DFT results

1. SiH3/Si(100)-(2×1)-H (one H bonded to each dimer atom), coverage 0.85 per nm², intact: r2SCAN+rVV10 (remark: a bond of the surface opens) VL shift upon adsorption 0.02 eV, absolute value of the Hirshfeld magnetic moment on the adsorbate 0.10 μB